{"formula": "GaPSe4", "sg": "P21/c, monoclinic", "xc": "r2SCAN+rVV10", "C11 [GPa]": 21.6, "C12 [GPa]": 11.0, "C13 [GPa]": 20.1, "C22 [GPa]": 22.5, "C23 [GPa]": 15.9, "C33 [GPa]": 25.9}
{"formula": "Rb2ICl", "sg": "R-3m, rhombohedral", "xc": "r2SCAN+rVV10 shifted to the HSE06 gap", "real part of the refractive index at 589 nm with the electric field perpendicular to c": 1.67, "refractive index at 589 nm for light polarized along c": 1.68}
{"formula": "Rb2HfIBr5", "sg": "I4mm, tetragonal", "xc": "r2SCAN+rVV10", "Hf–Br nearest-neighbor distance [Å]": 2.60, "Hf–I nearest-neighbor distance [Å]": 2.86, "Rb–I nearest-neighbor distance [Å]": 3.77}
{"formula": "LaMn2Rh3", "sg": "P6/mmm, hexagonal", "xc": "r²SCAN", "Mn quadrupolar coupling constant CQ (absolute value) [MHz]": 48.2, "highest nuclear quadrupole resonance frequency of manganese [MHz]": 14.5, "main component Vzz of the EFG tensor at Rh [×10²¹ V/m²]": -7.30, "EFG asymmetry (Rh)": 0.12}